Calculations on Ba1 Cd1 in #221 with anisotropic Eliashberg theory in r2SCAN yield a superconducting transition temperature from anisotropic Eliashberg theory with the r2SCAN functional of 0.3 K.